Calculated properties

CrB-type manganese monoboride (-0.8% (010) biaxial strain) was studied in PET-OMat-S (machine-learned potential), where its elastic strain energy equals 1.733 meV atom⁻¹ and its direction-averaged in-plane stress σ_ip (positive for tension) equals -4.061 GPa.

orthorhombic Al2GaPAs2 in Imm2, No. 44 (-3% biaxial strain in (100), no Poisson relaxation) was studied in PET-OMat-S+D3(BJ) (machine-learned potential), where its elastic strain energy equals 23.61 meV atom⁻¹ and its direction-averaged in-plane stress σ_ip (positive for tension) equals -6.101 GPa.

Cd2Pb3Sn3S8 in Pmm2 (+1% uniaxial strain along [100]) was studied in SevenNet-l3i5 (machine-learned potential), where its elastic strain energy equals 0.368 meV atom⁻¹ and its σ_uniaxial (tensile > 0) equals 0.475 GPa.

triclinic C3H5N9 in P-1, No. 2 (+3% biaxial strain in (001), no Poisson relaxation) was studied in r2SCAN+D3(BJ), where its elastic strain energy equals 2.715 meV atom⁻¹ and its direction-averaged in-plane stress σ_ip (positive for tension) equals 1.373 GPa.

Within PET-OMat-S (machine-learned potential), orthorhombic HfY2O5 in Cmcm, No. 63 (-1.2% (001) biaxial strain) is found to have an elastic strain energy of 4.149 meV atom⁻¹ and a direction-averaged in-plane stress σ_ip (positive for tension) of -3.575 GPa.

chalcopyrite CuGaSe2 in I-42d (+1.2% shear strain between [110] and [001]) was studied in r2SCAN, where its elastic strain energy equals 0.438 meV atom⁻¹ and its τ equals 0.527 GPa.

Within r2SCAN, orthorhombic Co4Zr3Si4 in Immm, No. 71 (-2.4% biaxial strain in (001), no Poisson relaxation) (remark: doubtful) is found to have an elastic strain energy of 24.25 meV atom⁻¹.

Within PBEsol, Cd4Zn2S3Te3 in Cm (+0.5% biaxial strain in the (001) plane) is found to have an elastic strain energy of 0.329 meV atom⁻¹ and a direction-averaged in-plane stress σ_ip (positive for tension) of 0.486 GPa.